Simulation summary

YbFe4Ge2 in P4_2/mnm, No. 136, (100) surface plane, 10.6 Å film by DFT-HSE06 -> net magnetic moment 1.53 μB/atom
MnCo2In in Fm-3m, No. 225 by DFT (LDA) -> net magnetic moment 1.05 μB/atom
VPd5Au2 in I4/mmm, No. 139, (100) surface plane, 7.9 Å film by DFT-HSE06 -> net magnetic moment 0.24 μB/atom
CoSb2O6 in P-31m, No. 162, (10-11) surface plane, 9.4 Å film by DFT-HSE06 (remark: not the ground state) -> net magnetic moment 0.33 μB/atom
Ta6Ru5Rh, (100) film, about 12 Å thick ({110} on the underlying tetragonal axes), with Mn for the outermost Ru by DFT-r2SCAN -> net magnetic moment 0.42 μB/atom
MnSnNi6 in Fm-3m, No. 225 by OFR2 -> net magnetic moment 0.68 μB/atom
NiPt in P3m1, (11-20) surface, 5.3 Å film by DFT-r2SCAN -> net magnetic moment 0.67 μB/atom
FeIr2 in C2/m, No. 12 by r2SCAN+rVV10 (remark: not the ground state) -> net magnetic moment 1.11 μB/atom
Fe5Ga in Cmmm, No. 65, (100) surface plane, 7.8 Å film by HSE12 -> net magnetic moment 2.48 μB/atom
Fe4Zn3, (001)-cut slab, about 10 Å thick ({100} on the underlying cubic axes), with Hg for the outermost Zn by SCAN+rVV10 -> net magnetic moment 1.50 μB/atom
TiV2C2, (11-20)-cut slab, about 7 Å thick (on the ordered crystal's own axes), with Cr for the outermost Ti by DFT-PBEsol -> net magnetic moment 0.14 μB/atom
MnFe3Co in Imm2, No. 44, (100) surface plane, 3.6 Å film by DFT-PBEsol (remark: doubtful) -> net magnetic moment 2.16 μB/atom
DyNiIn2 in Cmcm, No. 63, (001) surface plane, 3.7 Å film by MS-PBEl -> net magnetic moment 1.21 μB/atom
WMoGe4, (110)-cut slab, about 9 Å thick, with V for the outermost Mo by DFT-HSE06 -> net magnetic moment 0.32 μB/atom
rutile MoO2, (101) surface plane, 10.4 Å film by DFT-r2SCAN -> net magnetic moment 0.67 μB/atom
FeCo5Ga6 in Immm, (001) surface, 6.0 Å film by DFT-r2SCAN -> net magnetic moment 0.61 μB/atom